First-principles data

## cubic nickel disilicide (NiSi2) (Fm-3m), O_i defect, most stable site, O next to 2 Si and 1 Ni
r2SCAN results
shortest O-Si interatomic distance: 1.67 Å
shortest O-Ni interatomic distance: 1.90 Å
distance from O to the nearest ideal Si lattice site: 1.39 Å

## bare anatase TiO2(101), Zr atom (bonded to 4 Cl, and to 3 O of the surface) of intact adsorbed ZrCl4, coverage 0.86 per nm²
r2SCAN on r2SCAN+rVV10 geometries results
ground-state Bader charge of Zr: 2.50 e
Q_Bader of Zr (final state, incl. core-hole charge): 2.46 e
adsorbate's uptake of Bader electrons in response to core ionisation (overstates the charge transfer): 0.45

## Al7BN8 (Cm), Ca on B's site, an ordered alloy
DD-RSH-CAM results
remark: this method missed its lab check
(0/+1) charge transition level above the VBM: 0.75 eV
(0/+1) charge transition level below the CBM: 5.15 eV
(-1/0) charge transition level above the VBM: 1.12 eV
(-1/0) charge transition level below the CBM: 4.78 eV

## gallium mononitride (GaN), Fe_Ga-Li_Ga pair, charge 0, spin 5/2, about C1 symmetry, nucleus: Ga with 4 N at 1.93 to 1.96 Å, 3.2 Å from the atom with the most spin
HSE06 results
remark: the ground state is unsure; may be spin-contaminated; the isotropic part lacks core polarization
gallium-69 contact hyperfine constant: 19.0 MHz
anisotropic part (A∥ − a_iso)/2 of the ⁶⁹Ga hyperfine interaction: 1.76 MHz

## breakdown of CH2CCHC(CH)O already adsorbed on Al/Ru-terminated RuAl(110) into CH2CCHCO* and CH*
optB88-vdW//rev-vdW-DF2 results
remark: the same calculation in rev-vdW-DF2 missed its lab check
energy barrier for the surface reaction from the adsorbed initial state: 0.56 eV

## the aqueous cleavage of the Hf-O bond of HfF3-OSi(OH)3 (a cluster model of a silicate of Hf) by HF, 3 further explicit waters, etchant at 1 mol/L, a path on which the metal first binds the new group
ωB97M-V/SMD//B3LYP-D4 results
remark: this method missed its lab check; includes the metal's uptake of water; the metal may hold too few waters; forms with a further bridge, which can be much lower, were left out
electronic energy of the first saddle point (Hf–F bond making with H transfer) relative to the separated-reactant asymptote: -111.4 kJ/mol
electronic energy change from the separated reactants to the first intermediate (metal bearing a new group other than water, bond still intact): -156.1 kJ/mol
electronic energy ΔE of the second TS (transfer of H) measured from the separated reactants: -146.5 kJ/mol
electronic energy of the second reaction intermediate referenced to the free reactants (before bond cleavage, metal bearing a new non-water ligand): -157.5 kJ/mol
electronic energy of the third saddle point (Hf-O breaking) relative to the separated-reactant limit: -144.0 kJ/mol

## Ge4SeS3 (P-1), interstitial Pd, an ordered alloy
HSE06 results
closest palladium–sulfur distance, charge state +2: 2.36 Å
closest palladium–sulfur distance, charge state +1: 2.34 Å
closest palladium–sulfur distance, charge state 0: 2.29 Å

## transition state for the gas-phase protolysis reaction W(OH)2Cl4 + H2O → W(OH)3Cl3 + HCl, singlet path
ωB97X-D3(BJ) results
distance between the H and Cl atoms of the bond being made: 1.41 Å
Mayer bond order of the developing hydrogen–chlorine bond: 0.69

## Si (Fd-3m), Bi on Si's site at the Frank partial of vacancy type, Burgers vector 1/3⟨111⟩, line along ⟨110⟩, fault plane (111), core structure: 5/7 ring, with every atom fourfold, one defect per 15.4 Å of line
HSE06 on r2SCAN geometries results
remark: the same calculation in r2SCAN missed its lab check
defect–dislocation binding energy for q = +1, positive for attraction: 0.73 eV

## (0001)-oriented wurtzite-phase ZnO, surface-hydroxylated to 5.6 bridging OH groups/nm², C atom (in C6H16NSi; bonded to H, N and 2 C; one of 2 alike) of reacted SiH3(NiPr2) (split into C6H16NSi (on O) and H (on Zn)), coverage 0.92 per nm²
PBEsol ΔSCF on r2SCAN+rVV10 geometries results
remark: its lab check passed, but had no case like this; the slab has an unscreened polarization field; the slab's own field lowers the top's lines by roughly 0.2 eV against the substrate's; other products may be lower
binding energy E_b of the carbon 1s level with respect to the vacuum level of the surface without adsorbates (calibrated to one measured line): 289.49 eV

## V_As defect in the interface region of Al2O3 on In0.5Ga0.5As(110), 3.1 Å into the In0.5Ga0.5As from interface 1, the upper (110) face of In0.5Ga0.5As against Al2O3, at a site bonded to 2 Ga + 2 In
HSE06 results
remark: one site in one model
net spin polarization N↑ − N↓ in charge state -2: 1 μ_B
minimum cross-vacancy Ga-In distance, q = -2: 2.82 Å
largest atomic Hirshfeld spin population, on Ga, charge state -2: 0.21 μ_B

## hexagonal boron nitride, B_N defect, at the measured lattice, charge +1, spin 1/2, about C1 symmetry, nucleus: N with 3 B at 1.44 to 1.47 Å, 2.56 Å from the atom with the most spin
HSE06 results
remark: the state is in doubt
a_iso(¹⁴N): 14.5 MHz
dipolar hyperfine coupling T of ¹⁴N (A∥ = A_iso + 2T): 3.54 MHz
C_Q(¹⁴N): -0.33 MHz
quadrupole asymmetry parameter: 0.47
spin density integrated over the atom's Voronoi cell: 0.056 electrons
s-orbital spin population in the atom's PAW sphere: 0.005 electrons